Calculated properties

## monoclinic ZrO2, Hf_Zr-O_i, charge +1, spin 1/2, about C1 symmetry, nucleus: O with 1 Hf at 2.05 Å, 2 Zr at 2.09 to 2.15 Å and 1 O at 2.32 Å, 2.32 Å from the atom with the most spin
r²SCAN on HSE06 geometries results
remark: this charge is never the stable one; in a test radical the isotropic part was over 25% off the all-electron value
isotropic ¹⁷O hyperfine constant A_iso: -24.5 MHz
¹⁷O anisotropic hfi parameter (A∥ − a)/2: -17.8 MHz

## beta-Ga2O3, C_O-v_O, charge -1, spin 1/2, on the O site with 3 Ga at a mean 1.91 Å and the O site with 4 Ga at a mean 2.01 Å, about Cs symmetry, nucleus: O with 4 Ga at 1.89 to 2.06 Å, 1.89 Å from the atom with the most spin
PBEsol on HSE06 geometries results
remark: this charge is never the stable one
isotropic ¹⁷O hyperfine constant A_iso: -43.7 MHz
¹⁷O anisotropic hfi parameter (A∥ − a)/2: -8.64 MHz
¹⁷O CQ: -2.15 MHz
spin-up minus spin-down electron count in the atom's Voronoi cell: 0.056 electrons

## MgO (space group Fm-3m), Al on Mg's site next to N on O's site, charge +1, spin 1/2, about C2v symmetry, nucleus: O with 6 Mg at 2.10 to 2.14 Å, 2.93 Å from the atom with the most spin, mean of 2 alike
HSE06 results
isotropic ¹⁷O hyperfine constant A_iso: -11.0 MHz
¹⁷O anisotropic hfi parameter (A∥ − a)/2: -7.67 MHz
¹⁷O CQ: -0.81 MHz
quadrupolar asymmetry parameter ηQ: 0.31
spin-up minus spin-down electron count in the atom's Voronoi cell: 0.043 electrons
s-orbital spin population in the atom's PAW sphere: 0.002 electrons

## HfO2 (space group #29), C_O-F_O, charge +2, spin 1/2, on the O site with 3 Hf at a mean 2.10 Å and the O site with 3 Hf at a mean 2.10 Å, about C1 symmetry, nucleus: O with 4 Hf at 2.12 to 2.23 Å, 4.61 Å from the atom with the most spin
HSE06 results
remark: the electron may be partly the host's own
isotropic ¹⁷O hyperfine constant A_iso: -7.10 MHz
¹⁷O anisotropic hfi parameter (A∥ − a)/2: -1.43 MHz
¹⁷O CQ: -1.55 MHz
quadrupolar asymmetry parameter ηQ: 0.08
spin-up minus spin-down electron count in the atom's Voronoi cell: 0.009 electrons
s-orbital spin population in the atom's PAW sphere: 0.001 electrons